rhombohedral LaO6ScY2 in R3 was studied in SevenNet-0+D3(BJ) (machine-learned potential), where its min. optical phonon freq. at Γ (imag. as negative) equals 124.3 1/cm.